Computed values

a bilayer of α-In2Se3 (fourfold side up) on α-In2Se3 (fourfold side down) with its upper layer shifted 5/12 of the cell's long diagonal from AbBcA AcBbA stacking, at -1% biaxial strain, sites lettered from the bottom, anions in capitals, AbBcA BaCcB is at 1/3 / r²SCAN+rVV10 (remark: not checked against measurements; a layer's own planes slip at some shifts, so it may keep its form only by symmetry) / relative energy ΔE (reference: AbBcA BaCcB stacking) 10.37 meV per unit cell / vdW gap d_vdW (atomic plane to atomic plane) 3.154 Å / ΔV (top vacuum − bottom vacuum) 16.8 mV